Simulation summary

ScZrAu2 [P4/mmm, #123]; DFT-r2SCAN; interband ε2 (0.5 eV) 73; interband ε2 (0.75 eV) 53; interband ε2 (1 eV) 32; interband ε2 (1.25 eV) 18; interband ε2 (1.5 eV) 13; interband ε2 (2 eV) 8.9